According to r²SCAN+rVV10, CH/BiOBr bilayer (remark: unreliable, as it has next to no gap) has an interface binding energy of 12.0 meV Å⁻², a d_interlayer of 2.77 Å and an interface dipole energy of -0.279 eV.
As measured, Ti on CdS has a Schottky barrier for electrons of 0.84 eV (300 K, n-type; average where reported values spread). According to r²SCAN+rVV10 with HSE06 band edges, the P63/mmc Ti(10-11)/F-43m CdS(110) interface (remark: this method failed a lab check: a barrier's change between two metals on one substrate) has a φBn of 0.133 eV and a φBp of 1.98 eV.
At the r2SCAN meta-GGA level, LaW on amorphous HfO2 (remark: a learned potential made the glass; this method failed a lab check: effective work function on HfO₂) shows an effective work function of 3.35 eV.
At the r²SCAN+rVV10 level, Im-3m V(110) grown on Fm-3m Cs2GeF6(110), coincidence cell 3 (remark: this method failed a lab check: work of separation) shows an ideal work of separation (W_sep) of 0.485 J/m2.
At the r²SCAN+rVV10 level, WSeTe on PdSe2 shows an interface binding energy of 16.4 meV Å⁻², a d_interlayer of 3.51 Å and an interface dipole energy of -0.176 eV.
At the r²SCAN+rVV10 with HSE06 band edges level, Fm-3m Ag(111) on I41/a CaZnF4(112) (remark: this method failed a lab check: a barrier's change between two metals on one substrate) shows a φBn of 2.47 eV and a φBp of 5.35 eV.
At the r²SCAN+rVV10 with HSE06 band edges level, the Fm-3m TiN(100)/P-42m AgIn5Se8(001) interface (remark: this method failed a lab check: a barrier's change between two metals on one substrate) shows a φBn of -0.420 eV and a φBp of 1.60 eV.
According to HSE06 + SOC, Zn0.0625Mg0.9375S0.625Se0.125Te0.25/InP on InP(110) (remark: this method failed a lab check: barrier for electrons) has a conduction band offset (InP relative to Zn0.0625Mg0.9375S0.625Se0.125Te0.25) of -0.820 eV.
At the r²SCAN+rVV10 level, AgMg(110) on Al-ended Ti2AlN(0001) (211 MAX structure) shows a separation work of 2.30 J/m2, an adhesion work (no more than twice the surface energy of the metal) of 2.18 J/m2, a contact angle (CA) of 0 ° and a vertical distance across the interface of 2.26 Å.
At the r²SCAN+rVV10 level, Pmc21 ScAlN2(010) [wurtzite (10-10)] grown on P42/mnm SnO2(110), coincidence cell 4 shows an ideal work of separation (W_sep) of 1.64 J/m2, a shortest nearest-neighbour distance across the interface of 2.19 Å and an interface dipole potential of -2.21 eV.
According to r²SCAN+rVV10 with HSE06 band edges, P63/mmc K3Sb(0001) on a Fm-3m Tl2PtCl6(111) substrate has a valence band offset (K3Sb relative to Tl2PtCl6) of 2.01 eV and a conduction band offset (K3Sb relative to Tl2PtCl6) of 0.320 eV.
According to r²SCAN+rVV10 with HSE06 band edges, C2/c CaGa4O7(20-1) on a P63/mmc MoSe2(0001) substrate has a valence band offset (CaGa4O7 relative to MoSe2) of -1.61 eV and a conduction band offset (CaGa4O7 relative to MoSe2) of 1.47 eV.